Calculated properties

With r²SCAN, we obtain for a (111) slab of Heusler Cu2TiAl a surface energy of 2.08 J/m². With r²SCAN, we obtain for a (101) slab of CuAlGeS4 (space group I-4, no. 82) (remark: may be polar) a surface energy of 0.69 J/m². With HSE06 with independent particles, we obtain for Ba3SeO6 (space group R-3, no. 148) (wavelength: 204) an absorption coefficient at 204 nm on HSE06's bands of 17.00 per μm, an electronic permittivity by independent particles on HSE06's bands of 3.64 and a Abbe number on HSE06's bands of 43.2. Calculations on hexagonal YGaO3 (space group P63cm) with Boltzmann equation in r2SCAN yield a share of the lattice thermal conductivity that is tunnelling between modes at 300 K by the Boltzmann equation in r2SCAN of 6.83 %, a ratio of the best direction's lattice thermal conductivity to the worst's at 300 K by the Boltzmann equation in r2SCAN of 1.54, a lattice thermal conductivity in its worst direction at 300 K by the Boltzmann equation in r2SCAN of 9.55 W/(m K), a mean width of the phonons, as a share of their frequency, at 300 K by the Boltzmann equation in r2SCAN of 2.78 % and a mean lattice thermal conductivity in r2SCAN at 300 K of 11.27 W/(m K). Calculations on CaCu2O4 (space group I4_1/a, no. 88) (temperature: 300, carriers: holes, doping: 19) with AMSET, without screening, in r2SCAN+U with spin-orbit coupling yield a mobility of holes at 300 K by AMSET of 4 cm²/(V s), a Seebeck coefficient with 10¹⁹ holes per cm³ at 300 K by AMSET of 577 μV/K and a peak power factor with holes at 300 K by AMSET of 7.8 μW/(cm K²). Calculations on cadmium diarsenide (space group I4_122, no. 98) with r²SCAN yield a net moment of 0.00 μB per atom. Calculations on MgTi4Co5 (space group R-3m, no. 166) with r²SCAN yield a largest atomic moment of 1.34 μB, a magnetisation of 0.27 T, a size of the spin polarisation at Fermi level of 91 % and a lead of parallel spins over the best other order of 57 meV per magnetic atom. Calculations on the (10-10) surface of Bi2Mg4O9 (space group P-3c1) with r²SCAN yield a surface energy of 1.36 J/m². With r2SCAN+U, we obtain for MnAsO4·H2O (space group C2/c, no. 15) a shear modulus of 34 GPa and a Young's modulus of 87 GPa. With r²SCAN, we obtain for TaAu3 (space group P4/mmm, no. 123) a resistivity times mean free path of 9.1 10⁻¹⁶ Ω m², a resistivity times mean free path, along the best axis of 7.7 10⁻¹⁶ Ω m², a resistivity times mean free path, along the worst axis of 14.0 10⁻¹⁶ Ω m² and a spin polarisation of the current, negative for the minority spin of 0.00 %. With r²SCAN, we obtain for Nd5CuBi3 (space group P6_3/mcm, no. 193) a ratio of the second-greatest to the greatest of the three principal plasma energies of 0.39, a share of sunlight that a flat surface absorbs of 54 %, a transmittance of daylight through a film 200 nm thick of 0.00 %, a plasmonic quality −ε1/ε2 at 555 nm of 0.00, a reflectance at 555 nm of 44 % and a contrast of the reflectance between polarisations at 555 nm of 8 points. Calculations on HfTa3Ga2 (space group P-6m2, no. 187) with r²SCAN yield a density of 13.83 g/cm³, an energy above competing phases of 118 meV/atom, a cohesive energy of 6.25 eV/atom and a states at Fermi level of 0.58 per eV per atom.